{"compound": "diffusion of the interstitial H along the Σ5 (210)[001] symmetric tilt grain boundary in fluorite NiSi2", "method": "PBEsol", "remark": "not checked against measurements", "segregation energy relative to the same defect in bulk NiSi2 (negative = favourable) [eV]": -1.15}